Calculated properties

V2N (divanadium nitride) in P-31m, interstitial oxygen (O_i), another low site, O takes a site of N and pushes that atom out, O next to 6 V and 1 N, host N displaced off the lattice sites, 0.17 Å from the nearest ideal N site by PBEsol on rescaled r2SCAN geometries (remark: not checked against measurements) → relative energy E_rel with respect to the site most favoured by r2SCAN (O with 6 V and 2 N neighbours, no zero-point correction) 0.07 eV
reaction Ti(N(CH3)2)3(Cp)* → Ti(N(CH3)2)2(Cp)* + N(CH3)2* on Si-terminated C54-TiSi2(111) precovered with 7.7 CH3 per nm², 1.82 nm² cell by r2SCAN+rVV10//rev-vdW-DF2 (remark: the same calculation in rev-vdW-DF2 missed its lab check on clean surfaces' barriers; the barrier may be too high, as the path starts above the reactants' lowest state; the surface itself rearranges; the layer rearranges into a higher form than its reference, and a lower one may exist) → transition-state level on the energy profile, with the gas-phase reactant as zero 1.36 eV
an O vacancy with added NH near the interface of amorphous HfO2 on amorphous In2O3, 1.0 Å into the amorphous HfO2 from interface 1 by DFT-HSE06 (remark: one site in one model; the passivant doesn't stay bonded at the defect; the defect moves or rebonds away from this site; its depth differs with its charge) → net spin magnetic moment in charge state +5 1 μB, largest Hirshfeld-projected spin on any one atom, an N atom, charge state +5 0.54 μB
low-cristobalite SiO2(101) (single-silanol coverage: 4.9 nm⁻²), band of the O-H stretch of hydrogen-bonded OH bonded to Si (the higher in wavenumber of 2 such; one mode per cell) at the reacting site after the step O-H* + RuCpEt(CO)2 → O-Ru(C5H5)(CO)2* + C2H6, 1.6 nm² cell by r2SCAN+rVV10 (remark: the product may have lower forms) → avg. bond length (stretching bonds) 0.972 angstrom, Cartesian spring constant between the bonded atoms along the internuclear axis 45.4 eV/Å², d(H···O) 2.18 angstrom
CH2NH2* dissociation into CH2* + NH2* on ScSi(010) with a mixed Sc/Si termination (c < a < b) by rev-vdW-DF2 (remark: this method missed its lab check) → intrinsic activation energy of the surface step, from the adsorbed reactant 1.23 eV
CoSi (cobalt monosilicide) in P213, interstitial phosphorus (P_i), most stable site, P takes a site of Si and pushes that atom out, P next to 6 Co and 2 Si, one Si atom moved from its own site to a site of Co, host Co displaced off the lattice sites, P taken from PH3 with release of H2 by RPBE on rescaled r2SCAN geometries (remark: not checked against measurements) → heat of solution without zero-point correction 5.42 eV, ZPE-corrected solution energy (ZPE from r2SCAN) 5.27 eV
perovskite SrTiO3 with 1 Ca for Sr and 1 Zr for Ti in 8 formula units, one quasi-random cell, stress-free, space group P1, pseudocubic axes a ≤ b ≤ c, single domain at 0 K and fixed strain by r2SCAN+rVV10 with PBEsol's Born charges and ε∞ (remark: this method missed its lab check; the perovskite cell's tilts and polarity may come from its cation order; the cell is polar, so this may be a frozen ferroelectric's response; omits the quantum motion that keeps real SrTiO3 non-polar) → lowest eigenvalue of ε(0) 72.3, intermediate principal static dielectric constant 113, largest principal component of the total (electronic + ionic) static dielectric tensor 140
reaction acac* → CH3C(CH)O* + CH3CO* on Al/Ru-terminated RuAl(110), acac: acetylacetonate by harmonic transition-state theory on RPBE//rev-vdW-DF2 → log₁₀ of the forward rate constant kf (s⁻¹) at 200 °C 7.1, log₁₀ of the forward rate constant kf (s⁻¹) at 300 °C 8.3, log₁₀ of the forward rate constant kf (s⁻¹) at 400 °C 9.1, log10 of the reverse reaction rate per site in s⁻¹ at unit coverages and 300 °C 2.8
amorphous In-Ga mixed oxide with a molar In-to-Ga ratio of 2:1, O atom (bonded to 2 In and 1 Ga; 3.28 Å from the defect) at an O vacancy (charge 0; the missing O was bonded to 4 In; nearest metals In at 1.6 Å, In at 2.2 Å, In at 2.2 Å, In at 2.6 Å and In at 3.6 Å) by DFT-r2SCAN (remark: such values missed their lab check; a learned potential made the glass; the sign means little, as η is near 1) → ¹⁷O C_Q 3.92 MHz, quadrupole asymmetry parameter η 0.96
a shorted capacitor of tetragonal (P4mm) PbTiO3 (001) on SrO-ended SrRuO3(001) and under Al(001), 17 cation planes thick, ending in TiO2, cubic perovskite SrRuO3 and fcc Al strained to fit the film, abrupt single-domain model, polarized away from the top interface by PBEsol with a finer k-mesh on r2SCAN+rVV10 geometries (remark: the same calculation in HSE06 missed its lab check; an electrode reconstructed; carriers spilled into the film in r2SCAN+rVV10, so barriers and fields reflect a pinned band edge, not the interface) → n-type SBH (polarization away from the interface) -0.07 eV, electron barrier height for polarization directed toward the interface -0.17 eV, φBp at the interface where P points from the electrode into the film 1.72 eV, Φp (P pointing toward the interface) 1.82 eV
one sulfur atom on free-standing single-layer hexagonal BN containing a single boron vacancy, where it lands by r2SCAN+rVV10 → absolute height relative to the sheet midplane 1.08 angstrom, net Bader charge of sulfur 1.19 e, magnetic moment on S within the projector augmented-wave sphere 0.31 μB, d_min(guest S–sheet N) 1.67 angstrom, largest shift in position of a sheet atom 0.83 angstrom, magnetic moment from the integrated net spin density 1 μB
amorphous In-Zn mixed oxide with a molar In-to-Zn ratio of 1:2, O atom (neighbours Zn at 1.94 Å (which has 4 O), Zn at 1.98 Å (4 O), Zn at 2.00 Å (4 O), In at 2.16 Å (6 O)), defect-free, quenched sample 3, 1 eV broadening, energy scale calibrated to ZnO's measured peak by r2SCAN with half a core hole (remark: not checked against measurements; a learned potential made the glass) → X-ray absorption cross-section σ at O K-edge peak 1 of 3 1.11 Mb, X-ray absorption cross-section σ at the 2nd of 3 O K-edge peaks 1.01 Mb, O K-edge absorption cross section at the 3rd of 3 peaks 0.51 Mb
BaZrO3 perovskite (2 Er_Zr + 1 O vacancy per 8 f.u.), lowest arrangement found, stress-free, space group Pmm2, pseudocubic axes a ≤ b ≤ c by DFT-PBEsol (remark: not checked against measurements) → length of lattice vector a 4.180 angstrom, b 4.202 angstrom, c 4.222 angstrom, unit-cell volume per formula unit (V/Z) 74.16 Å^3, ⟨B–X–B⟩ angle (B = octahedral cation, X = bridging anion) 168.1 deg
4H-SiC in P63mc, C on Si's site next to N on C's site, in its lowest form at each charge by DFT-HSE06 (remark: not checked against measurements) → ΔEf (q = 0) at a hydrostatic volume change ΔV/V0 = -1.5% -168 meV, ΔEf (q = 0) at a hydrostatic volume change ΔV/V0 = +1.5% 160 meV, strain-induced shift in formation energy under -2% in-plane biaxial strain on (001), charge state q = 0 -284 meV, strain-induced shift in formation energy under +2% in-plane biaxial strain on (001), charge state q = 0 195 meV, ΔE_form (-1% strain, uniaxial stress ∥ [100], q = 0, most stable orientation) -167 meV, ΔE_form (+1% strain, uniaxial stress ∥ [100], q = 0, most stable orientation) -17 meV
gaseous TiCl(OH)3, name: chlorotrihydroxotitanium by binary-encounter-Bethe (BEB) theory on G0W0 levels//ωB97X-D3(BJ) (remark: not checked against measurements) → total cross section for ionization by electron impact at 100 eV 13.0 Å², total cross section for ionization by electron impact at 200 eV 10.8 Å², total cross section for ionization by electron impact at 500 eV 6.60 Å², total cross section for ionization by electron impact at 1000 eV 4.07 Å²
the reaction CH3CH2OH* → CH3CHOH* + H* on Rh(111) precovered with 2.5 Me-amd per nm², 1.57 nm² cell, Me-amd: N,N'-dimethylacetamidinate by rev-vdW-DF2 (remark: this method missed its lab check on clean surfaces' barriers; it binds differently on the clean surface; the clean surface's cell may differ in width) → ETS(covered) − ETS(clean), both relative to the gas phase 0.05 eV